At the HSE06+D3 level, BrC₅Cl₃OS (P2₁/c) shows a mass density of 2.070 g cm⁻³, an average nearest-neighbour interatomic distance of 1.507 Å, a lattice constant a of 4.140 Å, a b-axis length of 12.22 Å, a c of 18.95 Å and a β (conventional cell) of 99.75 degrees.
At the SevenNet-0 (machine-learned potential) level, Au₂CdS₄Sn (I4̄2m) (remark: doubtful: it relaxed to a cell whose proportions differ from the given one's by over 8%) shows an atomic volume of 25 Å³/atom.
At the DFT (r2SCAN) level, Cr3Al2B2 (Cmmm) (-1% biaxial strain in the (001) plane) (remark: not the ground state) shows an atomic volume of 10 Å³/atom.
At the EAM (force field) level, Co₂Fe₂Pd₃ (R3m) shows an elastic stiffness coefficient c44 of 48.49 GPa, a Voigt-Reuss-Hill Poisson ratio ν_VRH of 0.356, a polycrystalline P-wave velocity of 4.946 km s⁻¹, an aggregate shear-wave velocity VS of 2.336 km s⁻¹ and a Debye temperature (elastic) of 332.7 K.